Computed values

| Formula | Symmetry | Case | Theory | Computed E_gap [eV] |
|---|---|---|---|---|
| orthorhombic BiSbSe3 | Pnma | start: r²SCAN | GW (G₀W₀@r2SCAN) | 1.38 |
| Y15GaGe16O56 | Cm | - | HSE | 5.01 |
| HfGe16Si15S48 | P1 | - | HSE | 2.91 |
| Na2ZnS2 | Ibam | - | HSE | 3.59 |